1. scheelite-type ReNaO4: r²SCAN lattice constant a 5.345 Å, lattice constant c 11.57 Å; vs measured: a = 5.362, c = 11.718 Å (scheelite)
2. ZrHfN (space group Cmmm, No. 65), N-site B (next to 4 Hf and 2 Zr), substituted fraction x = 1/8: r²SCAN lattice constant a 7.549 Å, lattice constant b 7.703 Å, lattice constant c 3.310 Å, mean distance from the doped site to its 6 nearest neighbours 2.335 Å, change in volume per atom 1.823 %
3. InAlO3 (space group C2/m): PBE lattice constant a 13.02 Å, lattice constant b 3.193 Å, lattice constant c 5.969 Å, density 5.179 g/cm³, mean distance to the nearest neighbour 1.856 Å, β of the conventional cell 101.2 °
4. GeSb2S2Te2 (space group R3m, No. 160): rVV10 lattice constant a 4.146 Å, lattice constant c 39.40 Å
5. CaCl2 (space group Fm-3m, No. 225): PBEsol lattice constant a 6.619 Å, density 2.542 g/cm³, mean distance to the nearest neighbour 2.866 Å, shortest distance between two atoms 2.866 Å; vs measured: CaCl2 (Pnnm): density 2.1 g/cm³ (298 K)
6. Mg2SnO4 (space group Pbam): PBEsol lattice constant a 5.168 Å, lattice constant b 9.826 Å, lattice constant c 3.076 Å, density 4.919 g/cm³, mean distance to the nearest neighbour 2.035 Å, shortest distance between two atoms 2.007 Å; vs measured: Mg2SnO4 (Fd-3m): density 4.74 g/cm³
7. TaSiCSn (space group Pmm2, No. 25), Ta-site Al, 25% Al doping: PBEsol lattice constant a 2.987 Å, lattice constant b 3.156 Å, lattice constant c 7.163 Å, mean distance from the doped site to its 8 nearest neighbours 2.967 Å, change in volume per atom 2.193 %
8. SnGe3 (space group P3m1): r²SCAN lattice constant a 4.170 Å, lattice constant c 20.60 Å
9. NbTaN (space group P3m1, No. 156): PBEsol lattice constant a 3.098 Å, lattice constant c 4.809 Å
10. Ga6P3AsSb2 (space group Pm, No. 6): PBEsol lattice constant a 6.983 Å, lattice constant b 4.029 Å, lattice constant c 9.856 Å
11. super-Cmcm InSb: PBEsol lattice constant a 6.022 Å, lattice constant b 6.236 Å, lattice constant c 17.28 Å
12. WC-type VN (space group P-6m2, No. 187): PBE lattice constant a 2.740 Å, lattice constant c 2.646 Å